Computed values

Task: estimate the PBEsol on HSE06 geometries result for the Cu–Sr complex (Cu_i–Sr_Hf) in monoclinic HfO2 (charge 0, spin 1/2, about C1 symmetry, nucleus: Sr with 7 O at 2.27 to 2.48 Å, part of the defect, 3.04 Å from the atom with the most spin) (remark: the isotropic part lacks core polarization).
Answer: isotropic ⁸⁷Sr hyperfine coupling constant 0.76 MHz and dipolar hyperfine coupling constant T of ⁸⁷Sr (A∥ = a_iso + 2T) 0.04 MHz

Task: estimate the DFT-HSE06 result for Al on Ti's site next to F on O's site in tetragonal SrTiO3 (I4/mcm) (charge +1, spin 1/2, on the O site with 4 Sr and 2 Ti at a mean 2.49 Å, about C1 symmetry, nucleus: Sr with 11 O at 2.68 to 2.82 Å and 1 F at 2.94 Å, 2.72 Å from the atom with the most spin) (remark: some of the distortion may be the host's own; the isotropic part lacks core polarization).
Answer: isotropic ⁸⁷Sr hyperfine coupling constant 5.53 MHz and dipolar hyperfine coupling constant T of ⁸⁷Sr (A∥ = a_iso + 2T) 0.37 MHz